First-principles data

r²SCAN-D4/SMD//B3LYP-D4 run on H₂O₂ + Si(OH)₃(SnH₃) → H₂O + Si(OH)₃(OSnH₃) (in water), undissociated molecules at 1 mol/L in pure water, no explicit solvent (remark: checked against only a few measurements) finished: change in Gibbs energy on reaction at 25 °C = -462.3 kJ/mol
r²SCAN-D4/SMD//B3LYP-D4 run on HF + Si(OH)(PH₂)(SiH₃)₂ → SiF(OH)(PH₂)(SiH₃) + SiH₄ (in water), undissociated molecules at 1 mol/L in pure water, no explicit solvent (remark: checked against only a few measurements; the continuum hydrates HF too weakly) finished: change in Gibbs energy on reaction at 25 °C = -135.9 kJ/mol
DLPNO-CCSD(T)/CBS//B3LYP-D4 plus ωB97M-V/SMD solvation run on aqueous reaction H2O + H10N6OSi4 (SMILES O[Si]12N[SiH]3N[SiH](N[SiH](N3)N1)N2) → H12N6O2Si4 (SMILES N[SiH]1N[SiH]2N[SiH](N1)N[Si](O)(O)N2), undissociated molecules at 1 mol/L in pure water, no explicit solvent (remark: checked against only a few measurements) finished: change in Gibbs energy on reaction at 25 °C = -85.6 kJ/mol
r²SCAN-D4/SMD//B3LYP-D4 run on formation of Sn(OH)₃(CH₃) and SnCl(OH)₃ from HCl and Sn(OH)₂(CH₃)(OSn(OH)₃) in an aqueous medium, undissociated molecules at 1 mol/L in pure water, no explicit solvent (remark: checked against only a few measurements) finished: change in Gibbs energy on reaction at 25 °C = -59.5 kJ/mol
DLPNO-CCSD(T)/CBS//B3LYP-D4 plus ωB97M-V/SMD solvation run on the aqueous reaction H3PO4 + Hf(OH)3(OHf(OH)3) → P(O)(OH)2(OHf(OH)3) + Hf(OH)4, undissociated molecules at 1 mol/L in pure water, no explicit solvent (remark: checked against only a few measurements) finished: change in Gibbs energy on reaction at 25 °C = -14.8 kJ/mol
LC-ωPBE-D3(BJ)/SMD//B3LYP-D4 run on solution-phase reaction H₃PO₄ + Zr(OH)₃(OZrF₃) → ZrF₃(OP(O)(OH)₂) + Zr(OH)₄ (solvent: water), undissociated molecules at 1 mol/L in pure water, no explicit solvent (remark: checked against only a few measurements) finished: change in Gibbs energy on reaction at 25 °C = -1.2 kJ/mol
r²SCAN-D4/SMD//B3LYP-D4 run on reaction of Si(OH)₃(NH₂) with H₂SO₄ in aqueous solution to form NH₃ and Si(OH)₃(OS(O)₂(OH)), undissociated molecules at 1 mol/L in pure water, no explicit solvent (remark: checked against only a few measurements) finished: change in Gibbs energy on reaction at 25 °C = -32.2 kJ/mol
r²SCAN-D4/SMD//B3LYP-D4 run on the aqueous reaction H3PO4 + Ta(O)(OH)2(NHTa(O)(OH)2) → Ta(O)(OH)2(OP(O)(OH)2) + Ta(O)(OH)2(NH2), undissociated molecules at 1 mol/L in pure water, no explicit solvent (remark: checked against only a few measurements) finished: change in Gibbs energy on reaction at 25 °C = -51.1 kJ/mol
DLPNO-CCSD(T)/CBS//B3LYP-D4 plus ωB97M-V/SMD solvation run on the aqueous reaction NH3 + Zr(OH)3(OZr(OH)3) → Zr(OH)3(NH2) + Zr(OH)4, undissociated molecules at 1 mol/L in pure water, no explicit solvent (remark: checked against only a few measurements) finished: change in Gibbs energy on reaction at 25 °C = 58.3 kJ/mol
r²SCAN-D4/SMD//B3LYP-D4 run on HF(aq) + Y(OH)₂(OYF₂(H₂O))(H₂O)(aq) → YF₃(H₂O)(aq) + Y(OH)₃(H₂O)(aq), undissociated molecules at 1 mol/L in pure water, no explicit solvent (remark: checked against only a few measurements; the continuum hydrates HF too weakly) finished: change in Gibbs energy on reaction at 25 °C = -32.6 kJ/mol
DLPNO-CCSD(T)/CBS//B3LYP-D4 plus ωB97M-V/SMD solvation run on H₂O + Si(OH)₃(NHSiF₃) → SiF₃(NH₂) + Si(OH)₄ (in water), undissociated molecules at 1 mol/L in pure water, no explicit solvent (remark: checked against only a few measurements) finished: change in Gibbs energy on reaction at 25 °C = -44.0 kJ/mol
DLPNO-CCSD(T)/CBS//B3LYP-D4 plus ωB97M-V/SMD solvation run on the aqueous reaction H2O + Zn(OH)(OGa(OH)2(H2O))(H2O)2 → Ga(OH)3(H2O) + Zn(OH)2(H2O)2, undissociated molecules at 1 mol/L in pure water, no explicit solvent (remark: checked against only a few measurements) finished: change in Gibbs energy on reaction at 25 °C = 59.6 kJ/mol
PBE0-D3(BJ)/SMD//B3LYP-D4 run on HF + SiH₂(OSiH₃)₂ → SiH₂F(OSiH₃) + SiH₃(OH) (in water), undissociated molecules at 1 mol/L in pure water, no explicit solvent (remark: checked against only a few measurements; the continuum hydrates HF too weakly) finished: change in Gibbs energy on reaction at 25 °C = -24.4 kJ/mol
LC-ωPBE-D3(BJ)/SMD//B3LYP-D4 run on H₂O₂ + SiH(OH)₂(GeH₃) → H₂O + Si(OH)₃(GeH₃) (in water), undissociated molecules at 1 mol/L in pure water, no explicit solvent (remark: checked against only a few measurements) finished: change in Gibbs energy on reaction at 25 °C = -447.9 kJ/mol
ωB97M-V/SMD//B3LYP-D4 run on formation of B(NH₂)₃ and BF(OH)₂ from HF and B(NH₂)₂(NHB(OH)₂) in an aqueous medium, undissociated molecules at 1 mol/L in pure water, no explicit solvent (remark: ωB97M-V favors borates' fluorination far too much, to judge by measurements; the continuum hydrates HF too weakly) finished: change in Gibbs energy on reaction at 25 °C = -50.8 kJ/mol, change in electronic energy on reaction = -34.1 kJ/mol
PBE0-D3(BJ)/SMD//B3LYP-D4 run on [In(OH)₃(NH₂)]⁻ + H₂O → [In(OH)₄]⁻ + NH₃ (in water), undissociated molecules at 1 mol/L in pure water, no explicit solvent (remark: checked against only a few measurements) finished: change in Gibbs energy on reaction at 25 °C = -44.9 kJ/mol